[HISS] a Si dangling bond (backed by two Ge and one Si) with N in place of the Si near the interface of HfO2/SiO2 on Si0.75Ge0.25(001) strained to Si, 0.6 Å into the Si0.75Ge0.25 from interface 4, the lower (001) face of Si0.75Ge0.25 against SiO2 (remark: one site in one model; shallow levels aren't counted): stable charge state q for EF anywhere in the Si0.75Ge0.25 band gap = 0.00 e
[HSE06//r²SCAN+rVV10] rearranged surface-fluorinated m-ZrO2(-111) slab bearing F, with a further 2 F substituted for each of 1.5 O atoms per nm², reaction O(surface) + 2 HF(g) → 2 F(surface) + H2O(g), cell area 1.33 nm² (remark: not checked against measurements; a rebuilt layer, which a real surface needn't reach): avg. reaction energy, zero to current coverage = -1.27 eV, interval-averaged reaction energy (coverage from 0.8/nm² to the current coverage) = -1.65 eV
[r²SCAN+rVV10] InF3 surface with (01-12) orientation, cell area 1.17 nm²: Ev of the slab relative to E_vac = -9.62 eV, LUMO level of the slab relative to vacuum = -4.87 eV
[RPBE//rev-vdW-DF2] SiHF_ad → SiF_ad + H_ad on TiSi2(021) (C49 phase, Si termination, axes b > c > a): intrinsic activation energy of the surface step, from the adsorbed reactant = 0.34 eV
[rev-vdW-DF2] an adlayer of AlCl on Cu(111), 0.9 nm² cell (remark: at best metastable in rev-vdW-DF2): φ (coverage 8.9 nm⁻²) = 4.63 eV, q_Bader per adsorbate (average, 8.9 nm⁻²) = 0.62 e
[HSE06] O_ad on free-standing puckered single-layer GeS (remark: the carrier is lower when delocalised; the same atoms are lower as another defect; one charge is never the lowest in HSE06 (negative U); an unsure charge correction; such values missed their lab check): (+1/+2) thermodynamic transition level above the valence band edge = -0.06 eV, (+1/+2) thermodynamic transition level below the conduction band edge = 2.52 eV, defect level ε(+2/+1) with respect to the vacuum level = -5.65 eV
[one-shot HSE06 on r²SCAN+rVV10 orbitals and geometries] freestanding (-111)-oriented monoclinic Hf0.5Zr0.5O2 (P21/c) thin film with a thickness of 5 cation layers, alternating Hf and Zr planes, bare surfaces (remark: this method missed its lab check; the k-mesh can miss a band edge): bulk-referenced ionization potential (average of the two surfaces) = 7.94 eV
[HSE06-D3(BJ)//r²SCAN+rVV10 with a ωB97M-V cluster correction] α-cristobalite SiO2(101) with 4.9 Si-H per nm², etch step (*O)3SiH + HF(g) + HF(g) → (*O)3SiF + HF(g) + H2(g) (HF replacing H, with a second HF as the proton's relay), in-plane cell area of 1.63 nm² (remark: r2SCAN+rVV10 missed its lab check on barriers): activation energy from the adsorbed state = 1.63 eV, ΔE‡ measured from the separated reactants = 1.00 eV, reverse barrier from the adsorbed products = 2.72 eV
[r²SCAN with a full core hole] a-InGaZnO (In:Ga:Zn = 3:1:1), O atom (neighbours Ga at 1.91 Å (which has 5 O), Ga at 2.08 Å (5 O), In at 2.18 Å (6 O), In at 2.19 Å (6 O)), pristine, quenched model 1, 1 eV broadening, energies calibrated against the measured ZnO peak (remark: such values missed their lab check; a learned potential made the glass): O K-edge absorption onset at a cross section of 0.25 Mb = 532.55 eV, intensity-weighted mean energy of the O K-edge absorption (528–548 eV) = 538.48 eV, photon energy of the 1st of 2 absorption maxima at the oxygen K edge = 534.5 eV, energy of the 2nd of 2 peaks in the O K-edge XANES = 539.0 eV
[r2SCAN] amorphous In-Ga-O with In:Ga = 1:1, O atom (bonded to 4 In at 2.15 to 2.24 Å), defect-free quenched configuration #4 (remark: such values missed their lab check; a learned potential made the glass): nuclear quadrupole coupling constant C_Q of ¹⁷O = 2.72 MHz, quadrupolar asymmetry parameter ηQ = 0.21
[r²SCAN+rVV10] Si-doped tetragonal ZrO2 (P42/nmc) with 6.25% of the cation sites substituted, on a (111) polar-phase template at 0% epitaxial strain, in its own energetically favored orientation, one Zr30Si2O64 quasirandom configuration (remark: not checked against measurements): mean optical dielectric constant = 4.96
[HSE06 (relaxed in HSE06)] O interstitial defect in a low-density amorphous InGaZnO4 network (4.75 g cm⁻³), at a site where it rests at charge 0 as a peroxide ion, with O bonded to Ga at 1.86 Å, and O bonded to Zn at 1.97 Å, In at 2.14 Å (remark: a learned potential made the glass; not checked against measurements, and a related check on crystals missed; the RPA puts such levels lower in energy; one site in one model): (-2/0) thermodynamic transition level below the conduction band edge = 0.96 eV
[binary-encounter-Bethe (BEB) theory on Hartree-Fock orbitals with an ωB97M-V threshold] gaseous GaH3(NH3), name: amminetrihydridogallium (remark: not checked against measurements): total cross section for ionization by electron impact at 100 eV = 7.26 Å², total cross section for ionization by electron impact at 200 eV = 5.81 Å², total cross section for ionization by electron impact at 500 eV = 3.57 Å², total cross section for ionization by electron impact at 1000 eV = 2.24 Å²
[PBEsol on rescaled r²SCAN geometries (VASP)] gallium monophosphide (space group F-43m, No. 216), Be on Ga's site at the intrinsic stacking fault on (111), net charge -1 e (remark: not checked against measurements; uncertain by about 0.005 eV from the potential step across the fault): dopant segregation energy at the site closest to the fault plane, taken from the side of the polar fault with the lower dopant energy, negative values meaning segregation is favored = 0.041 eV, dopant segregation energy at the most favorable site near the fault, taken from the side of the polar fault with the lower dopant energy, negative values meaning segregation is favored = 0.005 eV
[transition-state theory on rev-vdW-DF2//r²SCAN+rVV10] OH-terminated amorphous HfO2 (6.7 OH nm⁻²), reaction [I]* + Hf(NMe2)4 → NMe2* + [I]Hf(NMe2)3 (Hf(NMe2)4 = tetrakis(dimethylamido)hafnium) at a full inhibitor layer of iodoethane (bound by EtI → C2H5* + I*; 1.7 per nm²), 1.19 nm² slab cell, gas phase at 10 Pa (remark: not checked against measurements; crowded by its periodic images; from a constrained structure, not a true saddle; one patch of a glass that a learned potential made; the constraint may raise the top; with estimated vibrations): log10 of the first-order rate constant for reaction of the adsorbed species, in s⁻¹, at 250 °C = 8.7
[r²SCAN+rVV10] ZnEt2 adsorbed on amorphous Si2N2O with 1.7 NH2, 3.4 OH and 3.4 NH per nm², not dissociated, surface concentration 0.85E14 cm-2 (remark: one small patch, and a learned potential made the glass; the surface is metastable, as it has a lower form): minimum nonbonded Zn(ads)···N(surf) distance = 2.67 Å, largest change in Zn-C bond length on adsorption = 0.024 Å
[LAK on r²SCAN geometries] amorphous In-Zn-O with In:Zn = 1:5, Zn atom (bonded to 4 O; 2.04 Å from the defect) at an O vacancy (charge +2; the missing O was bonded to 4 Zn; nearest metals Zn at 1.9 Å, Zn at 2.0 Å, Zn at 2.1 Å, Zn at 2.5 Å and Zn at 2.9 Å) (remark: such values missed their lab check; a learned potential made the glass): QCC C_Q for Zn-67 = 50.4 MHz
[r2SCAN] wurtzite Al0.75Sc0.25N carrying Be on the cation sublattice at 4.17% site occupancy and O on the anion sublattice at 4.17% site occupancy, zero pressure, one Al34Sc12Be2N46O2 SQS, single-domain state (remark: the same calculation in r2SCAN+rVV10 missed its lab check): 33 component of the piezoelectric strain tensor d = 14.6 pm/V, 31 component of the piezoelectric strain tensor d = -5.4 pm/V, 15 component of the piezoelectric strain tensor d = -2.2 pm/V, effective thin-film piezoelectric constant d33,f, clamped in plane, along c = 9.14 pm/V
[HSE06 on r²SCAN+rVV10 geometries] wurtzite GaN with Mg on 8.33% of the cation sites and Si on 8.33% of the cation sites, stress-free, one quasi-random Ga40Mg4Si4N48 cell, uniform polarization reversal through the layered hexagonal structure (remark: not checked against measurements): ferroelectric switching barrier = 443.5 meV per formula unit
[HSE06 on r²SCAN+rVV10 geometries] In/Nb-codoped ZrO2 in the antipolar Pbca phase, 3.12 cation% In and 3.12 cation% Nb, zero external stress, random alloy modelled by one Zr30InNbO64 SQS (remark: not checked against measurements): theoretical E_gap (counting any defect levels) = 4.7 eV
[r²SCAN-D4/SMD//B3LYP-D4] aq. reaction forming As(OH)3 plus SiF(OH)3 from HF plus Si(OH)3(OAs(OH)2), pure water as a continuum only, non-dissociated solutes at 1 mol/L (remark: checked against only a few measurements; the continuum hydrates HF too weakly): free energy of reaction ΔGr (T = 25 °C) = -45.8 kJ/mol
[PBEsol on r²SCAN geometries] carborundum (space group P6_3mc, No. 186), slip by 1/3[-1-123] on (11-22), glide plane in the 0.99 Å interlayer gap (remark: not checked against measurements): unstable stacking fault energy γ_usf with relaxation only normal to the slip plane = 5018 mJ/m²
[rev-vdW-DF2] Al substituting for one Si atom at a depth of 2.5 Å in Si-terminated tetragonal WSi2(112) (remark: this method missed its lab check on pure metals): ΔE_sub (Al from Al(s), Si to Si(s)) = 0.19 eV, segregation energy relative to the equivalent site 4.4 Å below the surface (negative if this site is favored) = 0.01 eV
[PBEsol + SOC + Landauer transport] the Σ29 (520)[001] symmetric tilt grain boundary in fcc Ir (remark: the same calculation in r2SCAN missed its lab check): RA = 0.742 fΩ m², average reflection probability R = 59.1 %, Landauer–Büttiker conductance per unit area = 0.7968 ×10¹⁵ S/m²